Simulation summary

crystal, case, functional, average interatomic distance in the bonds that stretch [Å]
(101)-oriented alpha-cristobalite SiO2 with 4.9 Q3 Si-OH surface sites per nm², "band of the Si-O stretch of OH bonded to Hf and Si (one mode per cell) at the reacting site before the step O-HfCl3* + Me2NNH2 → O-HfCl2(NHNMe2)* + HCl (earlier: HfCl4 binds at O-H and loses Cl as HCl), 1.6 nm² cell", rev-vdW-DF2, 1.688